Compound & Space group & Method & Result \\
\hline
Zr₃TiSe₈ & No. 166 & r2SCAN+rVV10 & mean Bader charge (Zr) 2.02 e; mean Bader charge (Ti) 1.75 e; mean Bader charge (Se) -0.98 e \\
LaPt2In2 & P21/m & r2SCAN meta-GGA & mean Bader charge (La) 1.57 e; mean Bader charge (Pt) -1.22 e; mean Bader charge (In) 0.44 e \\